[SevenNet-0 (machine-learned potential)] Y2InBiO7 in Ama2, orthorhombic: θD^el = 410.3 K
[PBEsol] Cs2AuH5 in I4mm, tetragonal: θD^el = 127.6 K
[PET-OMAD-S (machine-learned potential)] LaY2InN in P4/mmm, tetragonal: θD^el = 315.9 K
[LDA] SrMg5N2Sb2 in I4/mmm, tetragonal: θD^el = 461.2 K
[PBEsol] Sc3In3GaN7 in R3m, rhombohedral: θD^el = 606.5 K
[PBEsol] Y2NiZnSi2 in Pmm2: θD^el = 395.0 K
[rVV10] Ti2HgCl4 in C2/m, monoclinic: θD^el = 178.6 K
[r2SCAN] TiAgAl2 in P4/mmm: θD^el = 420.2 K
[HSE06] SrNi2Si in R-3m: θD^el = 331.9 K
[PBEsol] K4CuP2S8 in P-1: θD^el = 203.1 K
[PBEsol] ZrV3C4 in Pmmm, orthorhombic: θD^el = 827.8 K
[PBEsol] Ca2HfTiSb4 in P2/m: θD^el = 244.0 K
[LDA] Sc2SbS in P-6m2, hexagonal: θD^el = 393.2 K
[PBEsol] CoNiZnGe in I-4m2: θD^el = 368.9 K
[PET-MAD-S 1.6 (machine-learned potential)] Au3Cu2Ag in C2/m, monoclinic: θD^el = 190.1 K
[PBEsol] B3GaP4 in P3m1, trigonal: θD^el = 724.3 K
[PBEsol] ScCd2 in P6/mmm, hexagonal: θD^el = 280.8 K
[PBEsol] MoAs2 in C2/m, monoclinic, initialized in the C2/m phase: θD^el = 442.0 K
[HSE06] V2Al3 in C2/m, monoclinic: θD^el = 656.9 K
[PBEsol] KLaS2 in P63/mmc, hexagonal: θD^el = 273.8 K
[PBEsol] HgAlPSe in R3m, rhombohedral: θD^el = 250.4 K
[PBEsol] BeCdSe2 in Pmn21, orthorhombic: θD^el = 271.2 K
[PBEsol+D3(BJ)-ATM] CsVF3 in Pm-3m: θD^el = 378.4 K
[PET-MAD-S 1.6 (machine-learned potential)] B5N3P2 in Imm2, orthorhombic: θD^el = 1350 K
[PBEsol] KCu3SSe in P3m1, trigonal: θD^el = 197.6 K
[PBEsol] RbKMgCl4 in I4mm, tetragonal: θD^el = 231.5 K
[PBEsol] AuGaSnS4 in I-4, tetragonal: θD^el = 200.7 K
[PBEsol] Mg2SrS3 in P-3m1, trigonal: θD^el = 436.4 K
[PBEsol] WNiCu2 in P4mm, tetragonal: θD^el = 384.6 K
[MACE-MPA-0 (machine-learned potential)] Co3Pt6Ni2Pd in P-1, triclinic: θD^el = 332.9 K
[PBEsol] Cd2Zn2S3Se in P3m1, trigonal: θD^el = 246.2 K
[PET-MAD-S 1.6 (machine-learned potential)] In5GaP5Sb in Pmm2: θD^el = 275.2 K